DFT results

Formula  Case  Functional  Remark  Result
amorphous Si3N4, surface groups: 4.3 NH2/nm² + 4.3 NH/nm²  reaction N-H* + MoCl5 → N-MoCl4* + HCl at a full inhibitor layer of acetic acid (bound by AcOH + NH2* → C2H3O2* + NH3; 4.3 per nm²), A = 1.16 nm², P = 10 Pa  transition-state theory on r²SCAN+rVV10  not checked against measurements; a higher saddle may lie on the way; from a constrained structure, not a true saddle; its edge-sharing tetrahedra may be unusually reactive; one patch of a glass that a learned potential made; the slab has a lower form; with estimated vibrations  Arrhenius activation energy of the reaction from the adsorbed state (400 °C) 0.44 eV; log10 of the prefactor of the reaction from the adsorbed state in s⁻¹ (400 °C) 13.2; log10 of the rate constant of the reaction from the adsorbed state in s⁻¹ (400 °C) 9.9; log10 of the reaction probability per collision (400 °C) -3.0
methylated amorphous SiO2 as a model for SiOCH, with 2.8 Si–CH3 nm⁻² and 1.4 OH nm⁻²  reaction O-H* + Ir(acac)3 → O-Ir(acac)2* + Hacac (Ir(acac)3 = tris(acetylacetonato)iridium) at a full inhibitor layer of (dimethylamino)trimethylsilane (bound by SiMe3(NMe2) + H* → SiC3H9* + C2H7N; 0.7 per nm²), A = 1.45 nm², P = 10 Pa  transition-state theory on HSE06-D3(BJ)//r²SCAN+rVV10  not checked against measurements; crowded by its periodic images; one patch of a glass that a learned potential made; the slab may have a lower form; with estimated vibrations  Arrhenius activation energy of the reaction from the adsorbed state (250 °C) 2.53 eV; log10 of the rate constant of the reaction from the adsorbed state in s⁻¹ (250 °C) -13.8; log10 of the forward rate per site in s⁻¹, ignoring the reverse reaction (250 °C) -18.6
clean TiN(100)  reaction MoO2Br2 → MoO2Br* + Br* at a full inhibitor layer of bis(dimethylamino)dimethylsilane (bound by SiMe2(NMe2)2 → SiC4H12N* + C2H6N*; 1.1 per nm²), less one molecule per cell,, A = 1.78 nm², P = 10 Pa  transition-state theory on optB88-vdW//r²SCAN+rVV10  not checked against measurements; its electronic state is in doubt; with estimated vibrations  Arrhenius activation energy of the reaction from the adsorbed state (400 °C) 0.72 eV; log10 of the rate constant of the reaction from the adsorbed state in s⁻¹ (400 °C) 7.8; log10 of the reverse rate constant in s⁻¹ (400 °C) 11.0; log10 of the forward rate per site in s⁻¹, ignoring the reverse reaction (400 °C) 4.1
clean Ru(0001) surface  reaction Ru(dmbd)(CO)3 → Ru(dmbd)(CO)2* + CO* (Ru(dmbd)(CO)3 = tricarbonyl(2,3-dimethylbutadiene)ruthenium) at a full inhibitor layer of butanal (bound by butanal → C4H7O* + ½ H2; 3.8 per nm²), A = 1.57 nm², P = 10 Pa  transition-state theory on rev-vdW-DF2//r²SCAN+rVV10  not checked against measurements; an unconfirmed saddle; the inhibitors move aside, over an unknown barrier; the top may be a constrained point on the way into the layer; with estimated vibrations  Arrhenius activation energy of the reaction from the adsorbed state (250 °C) 1.34 eV; log10 of the rate constant of the reaction from the adsorbed state in s⁻¹ (250 °C) -1.2; log10 of the reverse rate constant in s⁻¹ (250 °C) -1.6; log10 of the forward rate per site in s⁻¹, ignoring the reverse reaction (250 °C) -11.7